zirconium vanadium carbide (Zr<sub>3</sub>V<sub>3</sub>C) in Fd-3m | r2SCAN | Zr–C nearest-neighbor distance: 2.31 Å | nearest-neighbour spacing d(V–V): 2.61 Å
Hf-Cu-Au compound HfCu<sub>2</sub>Au<sub>8</sub> in C2/m | r2SCAN | Cu–Au nearest-neighbor distance: 2.68 Å | Hf–Au nearest-neighbor distance: 2.83 Å
YCr2Al20 in Fd-3m | r2SCAN | Cr–Al nearest-neighbor distance: 2.54 Å | nearest-neighbour spacing d(Al–Al): 2.69 Å | Y–Al nearest-neighbor distance: 3.11 Å
Sc<sub>8</sub>C<sub>3</sub>O<sub>3</sub>N in R-3m | r2SCAN | Sc–N nearest-neighbor distance: 2.23 Å | Sc–C nearest-neighbor distance: 2.25 Å | Sc–O nearest-neighbor distance: 2.31 Å
Ag<sub>4</sub>S<sub>2</sub>F in Cmcm | r2SCAN | Ag–S nearest-neighbor distance: 2.48 Å | Ag–F nearest-neighbor distance: 2.51 Å
CeTl<sub>2</sub>GeSe<sub>4</sub> in P2/m | r²SCAN+rVV10 | Ce–Se nearest-neighbor distance: 2.82 Å | Ge–Se nearest-neighbor distance: 2.82 Å | Tl–Se nearest-neighbor distance: 3.26 Å
lanthanum silver gold germanide (La<sub>2</sub>AgAu<sub>4</sub>Ge<sub>3</sub>) in P-4m2 | r2SCAN | Au–Ge nearest-neighbor distance: 2.47 Å | Ag–Au nearest-neighbor distance: 2.67 Å | La–Ge nearest-neighbor distance: 3.38 Å
Pd-Au-In compound Pd<sub>12</sub>Au<sub>3</sub>In in P4/mmm | r2SCAN | Pd–Au nearest-neighbor distance: 2.80 Å | nearest-neighbour spacing d(Pd–Pd): 2.80 Å | Pd–In nearest-neighbor distance: 2.81 Å
zinc chromium oxide (Zn<sub>2</sub>CrO<sub>4</sub>) in Imma | r²SCAN+U | Cr–O nearest-neighbor distance: 1.90 Å | Zn–O nearest-neighbor distance: 1.95 Å
Na<sub>2</sub>H<sub>2</sub>Se in C2/c | r2SCAN | nearest-neighbour spacing d(H–H): 0.75 Å | Na–H nearest-neighbor distance: 2.78 Å | Na–Se nearest-neighbor distance: 2.97 Å
In<sub>2</sub>Cu<sub>2</sub>PdCoZr<sub>2</sub> in P-4m2 | r2SCAN | Co–In nearest-neighbor distance: 2.76 Å | Cu–In nearest-neighbor distance: 2.76 Å | Zr–Co nearest-neighbor distance: 2.76 Å | Zr–Cu nearest-neighbor distance: 2.76 Å | Pd–In nearest-neighbor distance: 2.81 Å
lanthanum manganese oxide (LaMnO<sub>3</sub>) in P4/mbm | r²SCAN+U | Mn–O nearest-neighbor distance: 1.98 Å | La–O nearest-neighbor distance: 2.53 Å